Calculated properties

Crystal, Symmetry, System, Theory, Remark, Result
Ga2AlPd4Sc, P4/mmm, -, HSE06, -, mean density of states in a window of roughly ±0.2 eV centred on E_F 0.328 states/eV per atom
Au2Pd3V, Cmmm, -, BEEF-vdW, not the ground state, mean density of states in a window of roughly ±0.2 eV centred on E_F 0.945 states/eV per atom; spin polarization near the Fermi level 58.64 %; max. atomic spin moment m_s 1.865 Bohr magnetons
Fe4Al3Ge, P4/mmm, -, HSE06, doubtful: it relaxed to a cell whose proportions differ from the given one's by over 8%, mean density of states in a window of roughly ±0.2 eV centred on E_F 0.227 states/eV per atom; spin polarization near the Fermi level -25.32 %; max. atomic spin moment m_s 2.966 Bohr magnetons
LaPtSi3, I4mm, -, r2SCAN, -, mean density of states in a window of roughly ±0.2 eV centred on E_F 0.265 states/eV per atom
In5N2PAs2, R3m, +1.6% biaxial strain in the (0001) plane, PBEsol, -, mean density of states in a window of roughly ±0.2 eV centred on E_F 0.089 states/eV per atom; energy relative to the unstrained structure 4.575 meV per atom; mean in-plane stress σ_∥ (positive = tensile) 1.976 GPa
Co4La2AsP3, Amm2, -, PBEsol, -, mean density of states in a window of roughly ±0.2 eV centred on E_F 0.750 states/eV per atom; spin polarization near the Fermi level 34.83 %; max. atomic spin moment m_s 0.459 Bohr magnetons
AlGa4N4As, Imm2, -, PBEsol, -, mean density of states in a window of roughly ±0.2 eV centred on E_F 0.101 states/eV per atom
ZnAu2Sc2Mg3, P-4m2, -, optB86b-vdW, -, mean density of states in a window of roughly ±0.2 eV centred on E_F 0.516 states/eV per atom